## Cu$_2$YAs$_2$ (space group P-3m1, #164), neutral yttrium vacancy, 30-atom simulation cell
r²SCAN results
mean radial shift ⟨Δr⟩ of the defect's first neighbours (negative if inward): 0.005 angstrom
maximum atomic displacement in the host lattice: 0.030 angstrom

## Ni$_4$PtZr (space group F-43m, #216), neutral nickel vacancy, 24-atom simulation cell
r²SCAN results
mean radial shift ⟨Δr⟩ of the defect's first neighbours (negative if inward): -0.040 angstrom
maximum atomic displacement in the host lattice: 0.043 angstrom

## Ge$_4$Si (space group C2/m, #12), neutral germanium vacancy (site 4 of 4), 30-atom simulation cell
r²SCAN results
mean radial shift ⟨Δr⟩ of the defect's first neighbours (negative if inward): -0.260 angstrom
maximum atomic displacement in the host lattice: 0.321 angstrom

## Ta$_5$HfC$_6$ (space group P4/mmm, #123), neutral carbon vacancy (site 2 of 4), 48-atom simulation cell
r²SCAN results
mean radial shift ⟨Δr⟩ of the defect's first neighbours (negative if inward): 0.066 angstrom
maximum atomic displacement in the host lattice: 0.076 angstrom

## CuCa$_4$ (space group P-1, #2), neutral calcium vacancy (10-fold site), 30-atom simulation cell
r²SCAN results
remark: doubtful: the result may have an error that comes from the set-up or the analysis
mean radial shift ⟨Δr⟩ of the defect's first neighbours (negative if inward): 0.328 angstrom

## YNiAl4 (space group P21/m), neutral Y vacancy, 24-atom cell
r²SCAN results
mean radial shift ⟨Δr⟩ of the defect's first neighbours (negative if inward): -0.046 angstrom
maximum atomic displacement in the host lattice: 0.111 angstrom

## Ca2Ag4Zn3Al (space group P-4m2), neutral Zn vacancy (5-fold site), 30-atom cell
r²SCAN results
mean radial shift ⟨Δr⟩ of the defect's first neighbours (negative if inward): -0.067 angstrom
maximum atomic displacement in the host lattice: 0.132 angstrom

## Pd$_6$Y$_2$B (space group P4/mmm, #123), neutral palladium vacancy (13-fold site), 36-atom simulation cell
r²SCAN results
mean radial shift ⟨Δr⟩ of the defect's first neighbours (negative if inward): -0.175 angstrom
maximum atomic displacement in the host lattice: 0.175 angstrom

## Cu$_6$Mg$_6$Ca (space group P6/mmm, #191), neutral calcium-on-magnesium antisite defect (14-fold site), 39-atom simulation cell
r²SCAN results
mean radial shift ⟨Δr⟩ of the defect's first neighbours (negative if inward): 0.087 angstrom
maximum atomic displacement in the host lattice: 0.450 angstrom

## InZn$_4$Ag$_3$La$_2$ (space group P-4m2, #115), neutral silver vacancy (4-fold site), 30-atom simulation cell
r²SCAN results
mean radial shift ⟨Δr⟩ of the defect's first neighbours (negative if inward): -0.048 angstrom
maximum atomic displacement in the host lattice: 0.235 angstrom

## Al$_5$AgTi$_4$ (space group P4/mmm, #123), neutral titanium vacancy (site 2 of 2), 40-atom simulation cell
r²SCAN results
mean radial shift ⟨Δr⟩ of the defect's first neighbours (negative if inward): -0.030 angstrom
maximum atomic displacement in the host lattice: 0.101 angstrom

## lithium fluoride (LiF) (space group I4/mmm, #139), neutral lithium vacancy, biaxial ε$_∥$ = -1.6% on (001), 32 atoms/cell
PBEsol results
mean radial shift ⟨Δr⟩ of the defect's first neighbours (negative if inward): 0.083 angstrom
maximum atomic displacement in the host lattice: 0.105 angstrom